Simulation summary

α-Al2O3 (space group R-3c), Si_Al–H_i pair, q = +1, S = 1/2, approximately C1 symmetry; PBEsol on HSE06 geometries (remark: this charge is never the stable one); total net spin on aluminum atoms 0.03 electrons; total net spin on hydrogen atoms 0.61 electrons; total net spin on oxygen atoms 0.36 electrons; total net spin on silicon atoms 0.00 electrons
Sc in place of one Ni atom 0.2 Å below the Al/Ni-terminated NiAl(110) surface, Sc relaxes off the site; rev-vdW-DF2; vertical offset of Sc above the highest atoms of the clean substrate 0.70 Å; deviation of the scandium atom from the regular lattice position 0.90 Å; shortest d(Sc–Al) 2.74 Å; shortest d(Sc–Ni) 2.93 Å; Bader charge on Sc 1.17 e; maximal displacement magnitude among host atoms 0.20 Å
CH3NHC* on Ir(111); r²SCAN+rVV10//rev-vdW-DF2 (remark: the same calculation in rev-vdW-DF2 missed its lab check); reaction energy to form it from the gases CH4, NH3 and H2 1.31 eV
monoclinic InGaZnO4 (space group P2/m), N_i migration, with its cations ordered, path: the lowest for long-range travel along one line, charge +3; r²SCAN (remark: not checked against measurements); migration energy barrier 0.98 eV
dangling bond on a Si atom back-bonded to two Si atoms and one O atom near the HfO2/SiO2/Si(001) interface (model 2), distance from interface 1 0.6 Å, within Si, upper (001) face adjoining SiO2; HSE (remark: one site in one model; this method failed its lab check); vertical transition level relative to the Si valence band maximum, q = +1 → 0 0.75 eV; lattice relaxation energy following the vertical +1 → 0 transition 0.50 eV; mass-weighted structural difference between the equilibrium geometries in charge states +1 and 0 3.7 amu^½ Å
electron-attachment-induced cleavage of vapor-phase SF4Br into neutral SF3Br and the atomic fluorine anion; r²SCAN-D4//ωB97X-D3(BJ) (remark: not checked against measurements; a species has a lower, rearranged form; the neutral has a lower form); thermochemical reaction threshold ΔE(0 K) -1.48 eV
α-cristobalite SiO2(101) surface with 4.9 single silanols/nm², etch step (*O)3Zr(OH) + HF(g) → (*O)3ZrF + H2O(g) (HF replacing OH; Zr in place of the reacting Si atom), 1.63 nm² surface cell; HSE06-D3(BJ)//r²SCAN+rVV10 with a ωB97M-V cluster correction (remark: r2SCAN+rVV10 missed its lab check on barriers; a barrierless path may exist; a higher saddle may lie on the way; the saddle covers only a later part of the step); energy barrier measured from the path's initial state 0.41 eV; transition state energy E_TS referenced to the free reactants -1.18 eV; overall reaction barrier, taken as the greatest climb from any state to a later one on the energy profile including desorption 1.06 eV
surface reaction Ni(PF3)4_ads → Ni(PF3)3_ads + PF3_ads at the Ni/Si-terminated (111) surface of NiSi; r²SCAN+rVV10//rev-vdW-DF2 (remark: the same calculation in rev-vdW-DF2 missed its lab check); E_a from the adsorbed reactant 0.93 eV; E_TS − E(gas-phase reactant) 0.30 eV
Si(111), with one H on each top Si atom, reaction Si-H* + MgCp2 → Si-Mg(C5H5)* + CpH (ligand exchange on a hydrogen-ended surface), 1.15 nm² cell; transition-state theory on HSE06-D3(BJ)//r²SCAN+rVV10 with a ωB97M-V cluster correction (remark: not checked against measurements); lg(k/s⁻¹) for passage over the barrier from the adsorbed state at 100 °C -11.4; lg(k/s⁻¹) for passage over the barrier from the adsorbed state at 200 °C -6.3; lg(k/s⁻¹) for passage over the barrier from the adsorbed state at 300 °C -2.9; lg(k/s⁻¹) for passage over the barrier from the adsorbed state at 400 °C -0.5
initially bare C-type (bixbyite) In2O3(111) after 2-for-1 substitution of Cl for O at 5.1 O sites per square nanometer, removal of one surface atom as InCl3(g), 1.78 nm² surface cell; r²SCAN+rVV10 (remark: not checked against measurements; a rebuilt layer, which a real surface needn't reach; an upper bound); energy cost of removal at the easiest site found, with any ligands abstracted from the surface 1.08 eV
3C-SiC, point defect H_C, chemical potentials referenced to the elemental phases; r²SCAN with HSE06 band edges (remark: not checked against measurements); ΔH_f (E_F = E_VBM + E_g/2) 3.93 eV; most stable charge state with the Fermi level at midgap 1 e
the reaction SiHCH3* → CH3* + SiH* on W(110); harmonic transition-state theory on r²SCAN+rVV10//rev-vdW-DF2 (remark: the same calculation in rev-vdW-DF2 missed its lab check on barriers); log10 k_f(200 °C) in s⁻¹ -0.2; log10 k_f(300 °C) in s⁻¹ 2.0; log10 k_f(400 °C) in s⁻¹ 3.5; 300 °C reverse rate constant per site at unit coverages, log10(k/s⁻¹) 1.1
Ru(0001) surface, no adsorbates or surface termination groups, reaction Ru(EtCp)2 → C14H17Ru* + H* (dissociative adsorption), 1.01 nm² surface cell; r²SCAN+rVV10 (remark: crowded by its periodic images); zero-point vibrational contribution to the activation energy out of the adsorbed precursor state -0.17 eV; zero-point energy correction to the transition-state energy relative to the separated reactants -0.18 eV
Sb adatom defect in free-standing monolayer WS2 (2H phase); rev-vdW-DF2 (remark: not checked against measurements); binding energy of the free neutral atom to the sheet (positive if bound) 0.29 eV
Si substituting for Cu at the (211) twin boundary in θ-CuAl2, substituting for Cu 0.7 Å from the boundary plane, one solute atom per 0.74 nm²; r²SCAN (remark: not checked against measurements); energy change on moving the solute from a substitutional site in bulk CuAl2 to the segregation site -0.16 eV
cleavage of the Si–O bond in the Sn silicate model cluster Si(OH)3-OSn(OH)3 by aqueous HF, 3 additional explicit H₂O, etchant at 1 mol L⁻¹, alternative pathway (associative) rather than the lowest found; ωB97M-V/C-PCM//B3LYP-D4 (remark: this method missed its lab check; the metal has fewer neighbors than in many solids, so may react far more easily than its film; the metal may hold too few waters; forms with a further bridge, which can be much lower, were left out); ΔG‡ at 25 °C (maximum rise in G from the reactants or any prior minimum) 59.8 kJ mol⁻¹
Sn-doped t-ZrO2 (P42/nmc) with 3.12% cation substitution and 3.12% of O sites vacant, the vacancies left uncompensated, zero pressure, one Zr31SnO62 SQS; GGA-PBEsol (remark: not checked against measurements); smallest of the three pseudocubic lattice parameters 5.073 Å; intermediate pseudocubic lattice constant 5.075 Å; max(a_pc, b_pc, c_pc) 5.179 Å
amorphous In-Ga-Zn-O (In:Ga:Zn = 2:3:1), O atom (bonded to 1 In and 2 Ga; 2.45 Å from the defect) at interstitial H (charge -1; as H on metal; nearest metals Ga at 1.6 Å, Zn at 1.7 Å, Ga at 2.5 Å, Ga at 3.0 Å and In at 3.0 Å); HSE06 on r²SCAN geometries (remark: such values missed their lab check; a learned potential made the glass; usually not the lowest form at this charge; includes a lasting rearrangement of the glass); ¹⁷O quadrupole coupling C_Q (eQV_zz/h) 5.59 MHz
gas-phase dissociative electron attachment e⁻ + SeMe(NHMe) → SeMe + NHMe⁻; CCSD(T)//ωB97X-D3(BJ) (remark: not checked against measurements); thermochemical reaction threshold ΔE(0 K) 1.81 eV
amorphous In-Ga-Zn-O (In:Ga:Zn = 1:2:1), O atom (bonded to 2 Ga and 1 Zn at 1.82 to 2.01 Å), undefected host, quenched structure no. 1; HSE06 on r²SCAN geometries (remark: such values missed their lab check; a learned potential made the glass); ¹⁷O quadrupole coupling C_Q (eQV_zz/h) 5.06 MHz
Ar + Sr system (two neutral atoms in free space), lowest electronic state found, relative to the separated-atom limit; scalar-relativistic ωB97M-V (remark: not checked against measurements); interaction energy at a separation of 1.2 Å 70.08 eV; interaction energy at a separation of 1.3 Å 50.01 eV; interaction energy at a separation of 1.4 Å 35.83 eV; interaction energy at a separation of 1.5 Å 25.83 eV; interaction energy at a separation of 1.6 Å 18.64 eV; interaction energy at a separation of 1.8 Å 9.618 eV
Al + In system (two neutral atoms in free space), lowest-energy electronic solution found, classical scattering integral over the repulsive part of the pair potential, energy as E_CM; scalar-relativistic MP2 (remark: not checked against measurements); momentum-transport cross section for collisions at 100 eV 3.77 Å²; momentum-transport cross section for collisions at 300 eV 2.31 Å²; momentum-transport cross section for collisions at 1000 eV 1.15 Å²; momentum-transport cross section for collisions at 3000 eV 0.550 Å²
the reaction AlH2* + CuCl* → AlH2Cl* + Cu* on Cu(111); harmonic transition-state theory on r²SCAN+rVV10//rev-vdW-DF2 (remark: the same calculation in rev-vdW-DF2 missed its lab check on barriers; the saddle is only one stage's, and another may be higher; a lower minimum lies just before the saddle; DFT didn't follow the whole path); common logarithm of the rate constant of the forward reaction in s⁻¹ per site, at 200 °C and unit coverages 13.0; common logarithm of the rate constant of the forward reaction in s⁻¹ per site, at 300 °C and unit coverages 13.0; common logarithm of the rate constant of the forward reaction in s⁻¹ per site, at 400 °C and unit coverages 12.9
HfO2 (space group Pca21), interstitial C, in the lowest form on its migration path; GGA-PBEsol (remark: a rival form or path lies close; not checked against measurements); relaxation volume ΔV_rel of the -2 charge state, Fermi energy at the valence band edge 9.7 Å3; relaxation volume for q = -2, E_F at the CBM 6.1 Å3